DFT results

cobalt disulfide (Pa$\bar{3}$), (001) face, 8.1 Å slab by r2SCAN (remark: doubtful: it includes the strain energy of another functional's geometry) → surface energy 0.45 J/m²
hafnium titanate (Pmma), (100) face, 7.8 Å slab by r2SCAN → ionization potential 7.05 eV